Pt2CuAl [P4/mmm] by DFT-LDA => energy of formation -0.75 eV/atom
hexagonal Laves phase ZrAl2 by PET-OMat-S (machine-learned potential) => volume 17.7 Å³/atom
Na2PtI6 [R-3], -1.5% [11-20] uniaxial strain by rVV10 (remark: without LO-TO splitting) => top optical phonon 164 cm-1
TiNb2Mo2N5 [P3m1] by HSE (remark: doubtful: it includes the strain energy of another functional's geometry) => energy of formation -0.95 eV/atom
HfTi2Zn3 [P-3m1] by rev-vdW-DF2 (remark: doubtful: it includes the strain energy of another functional's geometry) => energy of formation -0.19 eV/atom
ZrSi4C5 [I-4], same cell size and shape as TiSi4C5 by PET-OMAD-S (machine-learned potential) (remark: without LO-TO splitting) => top optical phonon 824 cm-1
yavapaiite-type SrGeP2O8 [C2/m] by GGA-PBEsol => elastic Debye temperature 537.4 K
WNi [Cmcm] by mBEEF => density of states within about 0.2 eV of the Fermi level 0.720 states/eV per atom